crystal; symmetry; theory; calculated band gap [eV]
ZrNI (zirconium nitride iodide); R-3m, rhombohedral; DFT-HSE06; 1.50
CsSb2Se4; P-1, triclinic; DFT-r2SCAN; 1.04